We ran MACE-MPA-0 (machine-learned potential) on a neutral N vacancy in Ti2N [P-3m1] (27-atom cell, N-rich) and found that its formation energy is 4.10 eV.

We ran HISS+SOC on the (0 0 1) monoclinic CsAuSe3 surface [C2/c, #15] (14.1-Å-thick slab) and found that its calculated Eg (direct) is 2.735 eV.

We ran HISS on the (0 1 0) monoclinic Sr2SbSnP surface [P2_1/m, #11] (17.6-Å-thick slab) and found that its calculated Eg (direct) is 0.803 eV.

We ran TM on a two-dimensional structure of monoclinic PtSe4 [P2_1/c, #14] (2 layers thick) and found that its calculated bandgap energy is 0.00 eV.

When the (0 0 1) monoclinic K2HgCl4 surface [C2/m, #12] (13.8-Å-thick slab) is calculated with DFT (LDA) (remark: doubtful: it includes the strain energy of another functional's geometry), the surface energy per unit area is 0.13 J m-2.

When a neutral C vacancy (site 3 of 7) in Zr3Ta4C7 [P1] (42-atom cell, from the pure elements) is calculated with DFT-HSE06 (remark: doubtful: it includes the strain energy of another functional's geometry), the formation energy is 0.52 eV.

When the (10-10) trigonal KCrS2 surface [P-3m1, #164] (12.4-Å-thick slab) is calculated with DFT (LDA), the valence band maximum below the vacuum level is 3.76 eV.

When a neutral Li monovacancy (next to 4 Li, 4 N and 2 V) in alpha-Li7VN4 (48-atom supercell) is calculated with DFT-HSE06 (remark: doubtful: a missing or small moment may come from starting with too little spin, or none), the calculated max. energy gap near EF is 3.502 eV and the calculated ε(lowest unoccupied) − ε(highest occupied) is 0.000 eV.

We ran vdW-DF2 on the (1 1 0) tetragonal Y3ScIr4 surface [P4/mmm, #123] (11.6-Å-thick slab) (remark: doubtful: it includes the strain energy of another functional's geometry) and found that its surface energy per unit area is 1.21 J m-2.

When the neutral Li interstitial in hexagonal La3CdAlS7 [P6_3, #173] (relative to the pure elements, supercell of 24 atoms) is calculated with DFT (LDA) (remark: doubtful: it includes the strain energy of another functional's geometry), the formation energy is -0.29 eV.

When the (1 0 0) orthorhombic Zr3CP surface [Cmcm, #63] (5.2-Å-thick slab) is calculated with DFT-r2SCAN, the surface energy per unit area is 2.52 J m-2.

When MgCdSeTe [R3m] is calculated with DFT-r2SCAN, the calculated bandgap energy is 1.53 eV.

When rhombohedral Cd2In2O5 [R3m, #160] is calculated with DFT-PBEsol, the C44 is 22.61 GPa, the Poisson's ratio (Voigt–Reuss–Hill average) is 0.405, the polycrystalline longitudinal elastic wave velocity vl is 4.975 km s⁻¹, the S-wave velocity of the polycrystalline material is 1.987 km s⁻¹ and the ΘD (elastic) is 274.2 K.

When an Al-on-Ga substitution in rhombohedral Ba2Au6ZnGa [R-3m, #166] (substituted fraction x = 1/4) is calculated with PET-MAD-S 1.6 (machine-learned potential), the energy of substitution is -0.40 eV.

We ran PET-OMat-S (machine-learned potential) on Ni3Ge4 [C2/m] and found that its Hill-averaged shear modulus GH is 54.13 GPa, its VRH Young's modulus is 141.9 GPa, its Poisson's ratio (Voigt–Reuss–Hill average) is 0.310, its polycrystalline longitudinal elastic wave velocity vl is 5.068 km s⁻¹, its S-wave velocity of the polycrystalline material is 2.657 km s⁻¹ and its ΘD (elastic) is 363.4 K.

When the (0 0 1) orthorhombic AlSiP3 surface [Pnma, #62] (9.1-Å-thick slab) is calculated with DFT (LDA) (remark: doubtful: it includes the strain energy of another functional's geometry), the surface energy per unit area is 0.89 J m-2.

When an O-on-N substitution in trigonal Hf3GeCN [P-3m1, #164] (x_O = 12.5%) is calculated with r2SCAN+SOC, the density of states within about 0.4 eV of the Fermi energy is 0.309 states/eV per atom.

We ran DFT-r2SCAN on Sb substituting for In in rock-salt InAs [Fm-3m] (1 in 27) (remark: doubtful) and found that its energy of substitution is 0.37 eV.

We ran DFT (LDA) on a two-dimensional structure of monoclinic Ga2Se3 [C2/m, #12] (1 layer thick) and found that its valence band maximum below the vacuum level is 5.44 eV.

We ran rVV10 on an Ag-on-Te substitution in hexagonal GaTe [P6_3/mmc, #194] (substituted fraction x = 1/16) and found that its density of states within about 0.4 eV of the Fermi energy is 0.112 states/eV per atom.

When a Lu-on-Sc substitution (site 1 of 2) in rhombohedral Sc4In3N7 [R3, #146] (x_Lu = 6.25%) is calculated with DFT-HSE06, the a-axis lattice constant is 8.542 Å, the unit cell dimension c is 7.912 Å, the average distance from the dopant site to its 6 nearest neighbors is 2.311 Å and the relative change in volume per atom is 0.678 %.

We ran DFT-PBEsol on tetragonal TiNbAl2 [P4/mmm, #123] and found that its density of states within about 0.4 eV of the Fermi energy is 0.700 states/eV per atom.

We ran DFT-r2SCAN on the (1 1 0) monoclinic Sr2GeO4 surface [P2_1/m, #11] (7.9-Å-thick slab) and found that its valence band maximum below the vacuum level is 4.20 eV.

We ran r2SCAN0 on neutral antisite W on the Mn sublattice in monoclinic Ca2MnWO6 [P2_1/c, #14] (40-atom supercell) (remark: not the ground state) and found that its calculated max. energy gap near EF is 0.990 eV, its calculated ε(lowest unoccupied) − ε(highest occupied) is 0.000 eV, its total magnetization of the cell is 17 μ_B and its maximum local spin moment is 4.402 μ_B.